First-principles data

Crystal & System & Method & Remark & Segregation energy from a substitutional site in bulk Cu (negative if bound) (most stable site) [eV] \\
\hline
Co in the symmetric tilt Σ3(111)/[1-10] GB of fcc Cu & areal solute density 1/0.66 nm⁻² & DFT-r2SCAN & this method missed its lab check & 0.01 \\